compound  space group  theory  μ_Nb [Bohr magnetons]
Mn9NbTa2  #1  DFT-r2SCAN  -0.44